Calculated properties

the reaction SiBr2Cl2* → SiBrCl2* + Br* on Si-terminated tetragonal MoSi2(112) by RPBE//rev-vdW-DF2 (remark: not checked against measurements) => reaction energy (each species adsorbed separately) -1.46 eV
bond scission of adsorbed CH3C(CH)CHC(CH3)CH2O that gives CH3C(C)CHC(CH3)CH2O* and H* on ruthenium (0001) by optB88-vdW//rev-vdW-DF2 (remark: not checked against measurements) => reaction energy (each species adsorbed separately) -0.36 eV
SiBr3CH3* → SiBr2CH3* + Br* on the Si-terminated TaSi2(10-12) surface by rev-vdW-DF2 (remark: not checked against measurements) => reaction energy (each species adsorbed separately) -1.11 eV
H-covered Si(001)-2×1, calculated in a cell of four dimers, reaction H* + H* → H2(g) (recombinative desorption) at the two atoms of one dimer (Si-H and Si-H), 1.18 nm² cell by RPBE//r2SCAN+rVV10 (remark: not checked against measurements) => reaction energy (to the separated products) 1.84 eV, reaction energy (to the adsorbed products, before desorption) 1.86 eV, desorption energy of the gaseous product -0.02 eV
the reaction cyclo[CH(O)CHCH2CH2CHCH]* → chd* + O* on Ir(111), chd: 1,3-cyclohexadiene by r2SCAN+rVV10//rev-vdW-DF2 (remark: not checked against measurements) => reaction energy (each species adsorbed separately) -0.56 eV
bare α-Al2O3(0001), reaction MoF6 → MoF5* + F* (dissociative adsorption), 1.37 nm² cell by rev-vdW-DF2//r2SCAN+rVV10 (remark: not checked against measurements) => reaction energy (from the separated reactants to the product, at the best site found) -3.36 eV
the reaction CH2CCH* → CHCCH* + H* on W(110) by optB88-vdW//rev-vdW-DF2 (remark: not checked against measurements) => reaction energy (each species adsorbed separately) -0.09 eV
scission of surface-bound CCHCHCC into surface-bound CHCC and CHC on the Al/Ni termination of NiAl(110) by optB88-vdW//rev-vdW-DF2 (remark: not checked against measurements) => reaction energy (each species adsorbed separately) 0.88 eV
bare Co(0001) slab, reaction Mo(C6H6)2 → C12H11Mo* + H* (by C-H scission), 0.84 nm² cell by r2SCAN+rVV10 (remark: not checked against measurements; a structure isn't fully relaxed) => reaction energy (from the separated reactants to the adsorbed products, with the surface annealed) -2.02 eV
reaction Ti(C2H5)CpCl2* → TiCpCl2* + C2H5* on Al-terminated Al3Ti(110) by optB88-vdW//rev-vdW-DF2 (remark: this method puts whole depositions too far uphill; a bond is so stretched that an adsorbate may be little more than its pieces) => reaction energy (each species adsorbed separately) -0.66 eV
amorphous SiO2 with 4.1 OH/nm², reaction Ru(cymene)(chd) → Ru(cymene)* + chd (with further changes of bonds; Ru(cymene)(chd) = (1,3-cyclohexadiene)(p-cymene)ruthenium), 1.45 nm² cell by optB88-vdW//r2SCAN+rVV10 (remark: not checked against measurements; one patch of a glass that a learned potential made; other bonds change too; the slab has a lower form) => reaction energy (from the separated reactants to the separated products) 0.61 eV
bare Mo(110) slab, reaction Mo(NtBu)2(NMe2)2 → Mo(NtBu)2(NMe2)* + NMe2* (Mo(NtBu)2(NMe2)2 = bis(tert-butylimido)bis(dimethylamido)molybdenum), 1.54 nm² cell by r2SCAN+rVV10 (remark: not checked against measurements) => reaction energy (from the separated reactants to the adsorbed products, with the surface annealed) -5.79 eV
the reaction TaF* → Ta* + F* on N-terminated ε-TaN(10-11) by RPBE//rev-vdW-DF2 (remark: this method puts whole depositions too far uphill) => reaction energy (each species adsorbed separately) 0.75 eV
*CH3 + *O → *CH2 + *OH on Rh(211) by RPBE//rev-vdW-DF2 (remark: not checked against measurements) => reaction energy (each species adsorbed separately) -0.17 eV
amorphous TiO2 with 4.1 OH/nm², reaction [C4H9S]* + TiCl4 → Cl* + [C4H9S]TiCl3 at a full inhibitor layer of butanethiol (bound by BuSH + OH* → C4H9S* + H2O; 2.7 per nm²), less one molecule per cell,, 1.46 nm² cell by r2SCAN+rVV10 (remark: not checked against measurements; one patch of a glass that a learned potential made) => reaction energy (from the separated reactants to the separated products) 0.24 eV
the reaction cyclo[CH(SiH3)CHCHCHCH]* → cyclo[CH(SiH2)CHCHCHCH]* + H* on Si-terminated MnP-type RhSi(011) (axes b < a < c) by rev-vdW-DF2 (remark: not checked against measurements; a pose with a barely broken bond is lower) => reaction energy (each species adsorbed separately) -1.01 eV